gas-phase reaction of TaBr5 with (CH3)2NNH2 to form Ta(CH3N(CH3)NH)Br4 by proton transfer and HBr elimination by ωB97M-V//ωB97X-D3(BJ) => Eckart transmission coefficient for the highest-energy transition state at 100 °C 1, Eckart transmission coefficient for the highest-energy transition state at 200 °C 1, Eckart transmission coefficient for the highest-energy transition state at 300 °C 1, Eckart transmission coefficient for the highest-energy transition state at 400 °C 1
rhombohedral AlLaO3 [R-3c, no. 167], interstitial Cu atom by DFT (r2SCAN) (remark: the spin is unsure; a lower state may be missing) => unpaired electron count at charge +3 0.0, unpaired electron count at charge +2 1, unpaired electron count at charge +1 0.0, unpaired electron count at charge 0 1, local magnetic moment on the Cu atom in charge state +2, within its PAW sphere 0.49 μ_B, local magnetic moment on the Cu atom in charge state 0, within its PAW sphere 0.06 μ_B
fluorinated m-HfO2(-111), F areal density 18.3 × 10¹⁴ cm⁻², etch step *HfF4 + *O + HF(g) + HF(g) → *HfF4-F + *O-H + HF(g) (HF splitting its H-F bond over HfF4 and O, with a second HF as the proton's relay), at a site where one Hf atom starts bonded to O at 1.96, O at 1.98, O at 2.22, F at 2.01, F at 2.05, F at 2.14, F at 2.34 Å, 1.31 nm² cell by rev-vdW-DF2//r²SCAN+rVV10 (remark: not checked against measurements; the surface is metastable, as it has a lower form) => barrier height measured from the adsorbed state 1.32 eV, E_TS − E_separated reactants 0.24 eV
interstitial H in amorphous Ga-Zn oxide (Ga:Zn = 1:2) by HSE06 (relaxed in HSE06) (remark: a learned potential made the glass; the activation energy is too high, to judge by measurements) => standard deviation across samples of the long-range diffusion barrier starting from the lowest-energy site, charge +1 0.15 eV
Ge, substitutional Ni dopant, neutral, 1e20 defects/cm³ by PBEsol (partly with r²SCAN force constants) + T-matrix and Boltzmann transport (remark: the same calculation in r2SCAN missed its lab check; rough, as its electronic state depends on the k-points; the host's gap nearly or wholly closes in this functional; rough, as an atom is too loosely held to be harmonic; the force constants are rough) => phonon thermal conductivity degradation (T = 300 K) 67 %, 1/κ_defective − 1/κ_pristine at room temperature 41 m K/kW
a-GaZnO (Ga:Zn = 5:1), Ga atom (bonded to 5 O; 3.15 Å from the defect) at an O vacancy (charge +2; the missing O was bonded to 3 Ga; nearest metals Ga at 1.8 Å, Ga at 2.0 Å, Ga at 2.4 Å, Ga at 3.2 Å and Ga at 3.2 Å) by LAK on r²SCAN geometries (remark: such values missed their lab check; a learned potential made the glass) => ⁷¹Ga quadrupolar coupling constant C_Q -14.6 MHz
AlPt [P2_13, no. 198], free-standing 0.73 nm thick (100) film, 6 atomic layers, both faces Al/Pt-terminated and cut 0.92 Å above the next Al/Pt layer, with 4.2 N atoms/nm² adsorbed in an ordered layer on the top face, 300 K, current along the less conductive in-plane <100> axis, by projection on atomic spheres by DFT (r2SCAN) (remark: the adsorbed layer is unstable against desorbing as molecules) => relative contribution of adsorbed nitrogen to the ballistic conductance 6.1 %, layer-resolved ballistic conductance fraction (layer 1 from the top, mixed Al–Pt plane) 15.3 %, layer-resolved ballistic conductance fraction (layer 2 from the top, mixed Al–Pt plane) 15.1 %, layer-resolved ballistic conductance fraction (layer 3 from the top, mixed Al–Pt plane) 14.6 %, layer-resolved ballistic conductance fraction (layer 4 from the top, mixed Al–Pt plane) 14.5 %, layer-resolved ballistic conductance fraction (layer 5 from the top, mixed Al–Pt plane) 15.9 %
α-Al2O3, complex formed by Hf substituting for Al and Ca substituting for Al, charge -1, spin 1/2, about C3 symmetry, nucleus: O with 4 Al at 1.86 to 1.98 Å, 3.41 Å from the atom with the most spin, mean of 3 alike by r²SCAN on HSE06 geometries => oxygen-17 quadrupole coupling constant (QCC) 2.16 MHz, Voronoi atomic spin population ρ 0.017 electrons
the aqueous reaction CH3C(O)OOH + SiH3(OH) → CH3COOH + SiH2(OH)2, undissociated molecules at 1 mol/L in pure water, no explicit solvent by PBE0-D3(BJ)/SMD//B3LYP-D4 (remark: checked against only a few measurements) => ΔG_rxn at 25 °C -436.2 kJ mol⁻¹
zircon-type ZrSiO4, complex formed by an O vacancy and La substituting for Zr, charge -2, spin 1/2, about Cs symmetry, nucleus: O with 1 Si at 1.69 Å and 2 Zr at 2.11 to 2.32 Å, 2.32 Å from the atom with the most spin by DD-PBE0 on HSE06 geometries => ¹⁷O isotropic hyperfine coupling constant 10.4 MHz, axial component of the ¹⁷O hyperfine tensor, (A∥ − A_iso)/2 1.08 MHz, oxygen-17 quadrupole coupling constant (QCC) -2.50 MHz, Voronoi atomic spin population ρ 0.005 electrons
NH3 on EtCp-precovered Mo(110) (2.3 EtCp/nm²), 1.75 nm² cell by RPBE//rev-vdW-DF2 (remark: the same calculation in rev-vdW-DF2 missed its lab check on clean surfaces) => adsorption energy E_ads (negative = bound) 0.20 eV
Rh_5 on Si(111) terminated with 1 ML CH3, counted as one CH3 per top Si atom, lowest flat-lying form by r²SCAN+rVV10 (remark: an atom lies within the surface; the lowest form lies wholly beneath the top layer; the flat form isn't level) => minimum intra-cluster Rh-Rh bond length 2.75 angstrom, min. distance to a surface silicon atom 2.28 angstrom, μ_spin(cluster), Hirshfeld 0.0 μ_B, adhesion energy of the cluster to the support, without cluster relaxation energy (positive = attractive) 20.58 eV